At the HSE06 level, CuIr2Y2 [Immm, orthorhombic] (uniaxial strain ε = -3% along [010]) shows a density of states within about 0.2 eV of the Fermi energy of 0.458 states/eV per atom, an elastic strain energy of 6.189 meV per atom and a uniaxial stress (tension positive) of -3.235 GPa. According to HSE06+D3, SnCu2Br6 [R-3, rhombohedral] (remark: without LO-TO splitting) has a highest optical phonon frequency at Γ of 211 cm⁻¹. According to MACE-MPA-0 (machine-learned potential), NiNbSi [P4/nmm, tetragonal] has an incompressibility of 208 GPa. At the r2SCAN level, AgMgCa [I4mm, tetragonal] shows a volume per atom of 24 Å^3/atom. According to PET-MAD-S 1.6 (machine-learned potential), Mo5Nb [P4/mmm, tetragonal] (remark: without LO-TO splitting) has a highest optical phonon frequency at Γ of 230 cm⁻¹. According to PET-OMAD-S (machine-learned potential), CuV2C [R3m, rhombohedral] (remark: without LO-TO splitting) has a highest optical phonon frequency at Γ of 755 cm⁻¹. At the HISS level, TaRhAgCu [F-43m] shows a volume per atom of 15 Å^3/atom. At the r2SCAN level, HgCdMgTe3 [Imm2, orthorhombic] shows a lattice parameter along the a axis of 4.632 Å, a b of 4.632 Å, a lattice constant c of 19.48 Å, a density ρ of 5.722 g/cm³ and an average nearest-neighbour interatomic distance of 2.818 Å. According to LDA (VWN), Ag4PdSr [P-6m2, hexagonal] has a density of states within about 0.2 eV of the Fermi energy of 0.286 states/eV per atom. At the MACE-MPA-0 (machine-learned potential) level, ZnBaGe [P6_3/mmc, hexagonal] (+2.4% (0001) biaxial strain) shows a frequency of the lowest Γ-point optical mode (negative values denote imaginary frequencies) of 60.98 cm⁻¹. At the HSE06 level, AlNbZrC [P-6m2, hexagonal] shows a volume per atom of 16 Å^3/atom. At the r2SCAN level, Cu5YSb [P4/mmm, tetragonal] (using the YPd5Sb cell parameters) shows a density of states within about 0.2 eV of the Fermi energy of 0.492 states/eV per atom. According to PET-OMat-S (machine-learned potential), AuPt4Ba [P-6m2, hexagonal] has an incompressibility of 134 GPa. According to PBEsol, In3GaPAs3 [R3m] has a frequency of the lowest Γ-point optical mode (negative values denote imaginary frequencies) of 36.04 cm⁻¹. At the PET-OMat-S (machine-learned potential) level, InLa2N [P6_3/mmc, hexagonal] shows a formation energy of -0.9 eV per atom. At the PBEsol level, Y2VPt3 [R-3m] shows an incompressibility of 164 GPa. According to HSE06, Zn2CaP2 [P-3m1, trigonal] (uniaxial [11-20] strain of +4.5%, laterally clamped) has a calculated minimum direct band gap of 1.584 eV. At the HSE06 level, ordered Ba0.5Sr0.5Bi5 [C2/m, monoclinic] (shear strain of +4.5% between the [010] and [100] directions) (remark: doubtful) shows an elastic strain energy of 2.261 meV per atom. At the r²SCAN+rVV10 level, ordered Sn0.25Ge1.75Pb [P3m1, trigonal] shows a volume per atom of 29 Å^3/atom. At the r2SCAN level, TiWC [Cm] shows a volume per atom of 13 Å^3/atom. At the SG4 level, Sc2TeSe [P-6m2] shows a volume per atom of 22 Å^3/atom. At the r²SCAN-L level, ordered Ga0.25In0.75As [P2/m, monoclinic] (at a pressure of 3 GPa) shows a density of states within about 0.2 eV of the Fermi energy of 0.367 states/eV per atom. According to r2SCAN, ordered Mg0.25Zn0.75O [Cmmm, orthorhombic] (uniaxial strain ε = -2.4% along [100]) has a volume per atom of 10 Å^3/atom. According to PBEsol, CsKRb2Mg4Bi4 [I4mm] (on the lattice of CsKRb2Mg4Sb4) (remark: doubtful) has an average high-frequency dielectric constant of 9.576 and a long-wavelength refractive index n∞ averaged over polarisation directions of 3.095.